| Compound | Space group | Case | Theory | Remark | Surface energy γ [J/m2] | experiment |
|---|---|---|---|---|---|---|
| alpha-Rh2O3 | - | (0001) facet, 18.7 Å film | DFT (PBEsol) | doubtful: it includes the strain energy of another functional's geometry | 1.50 | - |
| InBi | P4/nmm | (100) surface, 14.7 Å film | DFT (PBE) | doubtful: it includes the strain energy of another functional's geometry | 0.38 | - |
| ZrPtSi | No. 216 | (110) facet, 8.6 Å film | DFT (PBEsol) | - | 2.17 | - |
| HfSiC2 | No. 160 | (11-20) facet, 6.6 Å film | DFT (PBEsol) | - | 1.72 | - |
| Sc2YN3 | No. 164 | (10-10) facet, 5.6 Å film | DFT (PBEsol) | - | 3.14 | - |
| PtCo2Si6 | Immm | (001) surface, 11.5 Å film | PET-OMat-S (machine-learned potential) | - | 1.63 | - |
| zinc-blende GaBi | - | (110) facet, 9.0 Å film | DFT (PBEsol) | - | 0.42 | - |
| AuSn2 | Pbca | (100) surface, 10.4 Å film | DFT (PBEsol) | - | 0.63 | - |
| WMoGeSi3 | No. 38 | (010) facet, 6.9 Å film | PET-MAD-S 1.6 (machine-learned potential) | - | 2.04 | - |
| 2H-BaMnO3 | P63/mmc | (11-20) surface, 5.8 Å film | MACE-MPA-0 (machine-learned potential) | not the ground state | 0.85 | - |
| Ni2AuAlSb2 | No. 160 | (11-20) facet, 4.2 Å film | DFT-LDA | doubtful: it includes the strain energy of another functional's geometry | 1.24 | - |
| Al4PAsSb2 | Cm | (010) surface, 8.3 Å film | r2SCAN meta-GGA | - | 0.65 | - |
| PdNiSi4 | No. 166 | (11-20) facet, 3.9 Å film | DFT (PBEsol) | - | 1.23 | - |
| TiSiO4 | Cmmm | (010) surface, 12.7 Å film | rSCAN | doubtful: it includes the strain energy of another functional's geometry | 1.20 | - |
| ZnTe | F-43m | (110) surface, 12.9 Å film | DFT (PBE) | doubtful: it includes the strain energy of another functional's geometry | 0.23 | surface energy = 0.56 J/m² ((110) face, fracture energy, fracture experiments) |
| PbSbO2Br | No. 107 | (100) facet, 3.9 Å film | DFT (PBE) | - | 0.22 | - |
| CeNi2Ge2 | No. 139 | (100) facet, 8.2 Å film | r2SCAN meta-GGA | doubtful: it includes the strain energy of another functional's geometry | 1.53 | - |
| IrNiGe2 | No. 31 | (100) facet, 5.4 Å film | DFT-LDA | doubtful: it includes the strain energy of another functional's geometry | 1.90 | - |
| In | P63/mmc | (10-10) surface, 11.4 Å film | DFT (PBEsol) | - | 0.44 | In (I4/mmm): mean surface energy = 0.63 J/m² (generally measured just below melting point) |
| In5PAs4 | R3m | (11-20) surface, 4.3 Å film | DFT (PBE) | - | 0.37 | - |
| MgZn2Se3 | No. 156 | (11-20) facet, 4.1 Å film | DFT-LDA | doubtful: it includes the strain energy of another functional's geometry | 0.45 | - |
| Li2ZrF6 | P-31m | (10-10) surface, 12.9 Å film | DFT (PBEsol) | - | 0.28 | - |
| Co2GaAl2 | P3m1 | (11-20) surface, 4.0 Å film | DFT (PBE) | doubtful: it includes the strain energy of another functional's geometry | 1.79 | - |
| TiO2 | Pnma | (001) surface, 13.5 Å film | LDA+U | doubtful: it includes the strain energy of another functional's geometry | 1.00 | TiO2 (rutile, P42/mnm): mean surface energy = 2.2 J/m² (calorimetry) |